Calculations on Ta2Si [I4/mcm] with r²SCAN yield a Ta phonon band center of 137 cm⁻¹ and a Si phonon band center of 387 cm⁻¹.

Calculations on InAlS₂ [C2/m] with r²SCAN+rVV10 yield an average phonon frequency of 230 cm⁻¹, a Debye temperature from the mean phonon frequency of 441 K, a largest gap in the phonon spectrum of 22 cm⁻¹, a zero-point vibrational energy (ZPVE) of 42.7 meV per atom and a specific heat at constant volume at 298 K of 0.425 kJ/(kg K).

With r²SCAN+rVV10, we obtain for BaCaMgP2 [Cmc21] a Ba phonon band center of 82 cm⁻¹, a Ca phonon band center of 181 cm⁻¹, a Mg phonon band center of 249 cm⁻¹ and a P phonon band center of 221 cm⁻¹.

Calculations on KLi₆TaO₆ [R3̄m] with r²SCAN yield a K phonon band center of 126 cm⁻¹, a Li phonon band center of 472 cm⁻¹, a Ta phonon band center of 170 cm⁻¹ and an O phonon band center of 425 cm⁻¹.